DFT results

Within ωB97M-V/SMD//B3LYP-D4, the wet-etch step in which aqueous OH⁻ breaks the Si-H bond of the silicon model cluster Si(SiH3)2F-H (3 further explicit waters, etchant at 1 mol/L, associative path) (remark: this method missed its lab check) is found to have a ΔGRC relative to isolated reactants (T = 25 °C) of 33.4 kJ/mol, a Gibbs energy of the addition intermediate at 25 °C measured from the isolated reactants of -21.7 kJ/mol, a free energy of the second transition state (Si–H bond breaking with 2 hydrogen transfers) with respect to the isolated reactants at 25 °C of 31.0 kJ/mol and a G(product complex) − G(separated reactants) at 25 °C of -93.0 kJ/mol. the aqueous oxidation of the Ge-H bond of GeH(GeH3)F-H (a cluster model of germanium) by peracetic acid (3 further explicit waters, etchant at 1 mol/L, multistep oxidation) was studied in ωB97M-V/SMD//B3LYP-D4 (remark: this method missed its lab check), where its ΔGRC relative to isolated reactants (T = 25 °C) equals 23.0 kJ/mol, its Gibbs energy of the addition intermediate at 25 °C measured from the isolated reactants equals 23.3 kJ/mol and its G(product complex) − G(separated reactants) at 25 °C equals -360.2 kJ/mol. H3PO4-induced splitting of GeH2(SiH3)-SiH3 (SiGe model cluster) at its Ge–Si bond under aqueous conditions (3 further explicit waters, etchant at 1 mol/L, direct path with no adduct) was studied in LC-ωPBE-D3(BJ)/SMD//B3LYP-D4 (remark: this method missed its lab check), where its ΔGRC relative to isolated reactants (T = 25 °C) equals 29.8 kJ/mol, its G_rel of the TS (Ge–O formation + Ge–Si scission + 3 H transfers, 25 °C, zero at isolated reactants) equals 191.2 kJ/mol and its G(product complex) − G(separated reactants) at 25 °C equals 20.1 kJ/mol. Within r²SCAN-D4/SMD//B3LYP-D4, the aqueous cleavage of the In-O bond of In(OH)2(H2O)-OGa(OH)2(H2O) (a cluster model of an oxide of In, Ga, Zn or Sn, such as IGZO or ITO) by HCl (3 further explicit waters, etchant at 1 mol/L, its parts already together, a path on which the metal first binds the new group) (remark: this method missed its lab check; includes the metal's uptake of water; the metal may hold too few waters; forms with a further bridge, which can be much lower, were left out) is found to have a ΔGRC relative to isolated reactants (T = 25 °C) of -95.4 kJ/mol, a Gibbs free energy of the first transition state (In-Cl bond formation) relative to the separated reactants at 25 °C of -57.1 kJ/mol, a free energy at 25 °C of the intermediate with the bond unbroken and a new non-aqua ligand on the metal centre, relative to the isolated reactants of -112.4 kJ/mol, a ΔG(isolated reactants → transition state 2) for cleavage of the In–O bond at 25 °C of -79.9 kJ/mol and a G(product complex) − G(separated reactants) at 25 °C of -86.2 kJ/mol. the aqueous oxidation of the Si-Si bond of SiH(OH)-SiH2 in the ring SiH(OH)(SiH2)3 (a cluster model of amorphous silicon) by HO2⁻ (3 further explicit waters, etchant at 1 mol/L, multistep oxidation) was studied in DLPNO-CCSD(T)/CBS//B3LYP-D4 plus ωB97M-V/SMD solvation (remark: this method missed its lab check), where its ΔGRC relative to isolated reactants (T = 25 °C) equals -12.6 kJ/mol, its Gibbs free energy of the first transition state (Si-O bond formation) relative to the separated reactants at 25 °C equals 14.6 kJ/mol, its Gibbs energy of the addition intermediate at 25 °C measured from the isolated reactants equals -13.4 kJ/mol, its Gibbs free energy of TS2 (Si–O formation, Si–Si and O–O cleavage, H transfer) relative to the separated reactants at 25 °C equals -11.5 kJ/mol and its G(product complex) − G(separated reactants) at 25 °C equals -577.0 kJ/mol. the rupture of the Ge–H bond in GeH(GeH3)F-H (a cluster representing germanium) on reaction with OH⁻ in aqueous medium (3 further explicit waters, etchant at 1 mol/L, associative path) was studied in r²SCAN-D4/SMD//B3LYP-D4 (remark: this method missed its lab check), where its ΔGRC relative to isolated reactants (T = 25 °C) equals 30.8 kJ/mol, its ΔG(INT1, adduct) at 25 °C relative to separated reactants equals -2.2 kJ/mol, its G_rel of intermediate 2 after bond scission and attachment of a new group to the center (25 °C, reference: separated reactants) equals 80.0 kJ/mol and its G(product complex) − G(separated reactants) at 25 °C equals -26.6 kJ/mol. Within ωB97M-V/C-PCM//B3LYP-D4, Zr(OH)3–OZr(OH)3 + H2O (aqueous Zr–O cleavage assisted by NH3, ZrO2 cluster model) (3 further explicit waters, etchant at 1 mol/L, hydrolysis) (remark: this method missed its lab check; includes the metal's uptake of water; the metal may hold too few waters; forms with a further bridge, which can be much lower, were left out) is found to have a ΔGRC relative to isolated reactants (T = 25 °C) of -107.0 kJ/mol and a G(product complex) − G(separated reactants) at 25 °C of -29.8 kJ/mol. Si–C scission (cluster: Si(OH)2F-CH3, model for: low-k OSG, etchant: aq. HF2⁻) (3 further explicit waters, etchant at 1 mol/L, direct path with no adduct) was studied in DLPNO-CCSD(T)/CBS//B3LYP-D4 plus ωB97M-V/SMD solvation (remark: this method missed its lab check), where its ΔGRC relative to isolated reactants (T = 25 °C) equals 12.0 kJ/mol, its Gibbs energy of the transition state relative to the separated reactants (Si-F forms, Si-C breaks and H transfer, 25 °C) equals 149.2 kJ/mol and its G(product complex) − G(separated reactants) at 25 °C equals -108.0 kJ/mol.